r²SCAN run on La2YAlO6 [P3m1] finished: volume = 14 Å³/atom
r2SCAN+SOC run on BeLa2Sb2Te [P-6m2] finished: computed smallest direct gap = 1.202 eV
r²SCAN run on Al3C2F [P-4m2] (remark: doubtful: it includes the strain energy of another functional's geometry) finished: formation energy = -0.4 eV/atom
LDA run on Mg2SiGeO6 [R3] finished: volume = 9 Å³/atom
PBEsol run on nickelskutterudite (NiAs3) finished: density = 6.591 g/cm³, mean distance to the nearest neighbour = 2.368 Å, lattice constant a = 8.298 Å, mean distance from the As site to its 4 nearest neighbours = 2.452 Å; vs measured: density = 6.43 g/cm³ (skutterudite), a = 8.33 Å (skutterudite, 298 K)
PET-MAD-S 1.6+D3(BJ) (machine-learned potential) run on CaSe2 [I4/mmm] finished: volume = 26 Å³/atom
PBEsol run on CsNiCl3-type CsCdBr3 (remark: without LO-TO splitting) finished: highest zone-center phonon frequency = 182 cm-1
MACE-MPA-0 (machine-learned potential) run on TiCoGe2Si2 [R3m] finished: elastic constant C44 = 86.72 GPa, Poisson's ratio (Hill average) = 0.288, longitudinal speed of sound in a polycrystal = 5.888 km/s, transverse speed of sound in a polycrystal = 3.211 km/s, elastic Debye temperature = 427.6 K
PET-OMAD-S (machine-learned potential) run on Au6GaSb [Pmm2] (remark: doubtful: it relaxed to a cell whose proportions differ from the given one's by over 8%; without LO-TO splitting) finished: highest zone-center phonon frequency = 147 cm-1
PBE run on MoS2, sheet finished: electron affinity = 4.3 eV
LDA run on SiSn [Pmma] (remark: without LO-TO splitting) finished: highest zone-center phonon frequency = 412 cm-1
r²SCAN run on Al2SeS [P-6m2] finished: computed band gap = 1.6 eV
PBEsol run on AgCuS [Cmcm], under 5 GPa pressure (remark: doubtful) finished: hole mass (harmonic mean over directions) = 0.341 m_e
MS2 run on MgCd2S2Se [P3m1] finished: volume = 26 Å³/atom
PBEsol run on HgBa2Ca2Cu3O8 [P4/mmm], -0.75% biaxial strain in the (100) plane finished: volume = 15 Å³/atom
optB86b-vdW run on WMoSe4, sheet, ε_biax = +1.6% in plane finished: ionization energy = 5.5 eV